Simulation summary

Task: estimate the DFT (PBEsol) result for an isolated Mo adatom on a pseudomorphic Ru monolayer on Pt(111) (remark: the added element's arrangement is assumed).
Answer: d(ad–Ru), shortest, most stable site 2.32 Å, height h at the preferred adsorption site, above the top atom of the clean surface 1.53 Å, QTAIM (Bader) charge at the minimum-energy site 0.56 e and abs(ms) of the adatom from Hirshfeld partitioning, lowest-energy adsorption site 0.00 Bohr magnetons

Task: estimate the r2SCAN+rVV10 result for a single Ta adatom on Ru(0001) under 1.5% of biaxial tension.
Answer: d(ad–Ru), shortest, most stable site 2.39 Å, height h at the preferred adsorption site, above the top atom of the clean surface 1.75 Å, QTAIM (Bader) charge at the minimum-energy site 0.87 e and abs(ms) of the adatom from Hirshfeld partitioning, lowest-energy adsorption site 0.00 Bohr magnetons